DFT results

silanol-terminated SiO2 (α-cristobalite, (101) face) with 4.9 single ≡Si–OH sites per nm², surface O atom (bonded to Si, and to Ge of the adsorbate; 0.4 Å below the adsorbate-free surface's top heavy atom) beside the adsorbed product of the step Ge-O-H* + HfCl4 → Ge-O-HfCl3* + HCl (earlier: GeCl4 binds at O-H and loses Cl as HCl, then H2O replaces the grafted group's Cl with OH, releasing HCl (three times)), surface coverage 0.61 nm⁻² / r²SCAN+rVV10 (remark: the product may have lower forms) / interatomic distance between bonded O and Si atoms: 1.62 angstrom / d(O–Ge_ads): 1.78 angstrom